interstitial H near the interface of GeO2 on Ge(111), 6.2 Å into the Ge from interface 1, bonded to 2 Ge at charge +1, bonded to 1 Ge at charge -1; r²SCAN (remark: one site in one model; the same calculation in HSE06 missed its lab check); +1/-1 trap level above the germanium valence band edge 0.16 eV